Calculated properties

- wurtzite gallium mononitride, chlorine in an interstitial position (Cl$_{\mathrm{i}}$), charge state +1: HSE06 hybrid DFT (remark: rough, as a distortion around the defect is nearly unstable) on-site force constant of Cl along the softest direction 4.0 eV/Å², Cl self-force constant in the principal direction of intermediate stiffness 16.7 eV/Å², maximum principal value of the onsite force-constant tensor Φ$_{ii}$ of the chlorine atom 39.7 eV/Å²
- atomic N on the Al-terminated Al3Ti(110) surface, 1.4 N atoms/nm², most stable site: RPBE on rescaled rev-vdW-DF2 geometries (remark: the same calculation in rev-vdW-DF2 missed its lab check on pure metals) N adsorbate formation energy relative to NH$_3$(g) less 3/2 H$_2$(g) (negative means exothermic) -0.11 eV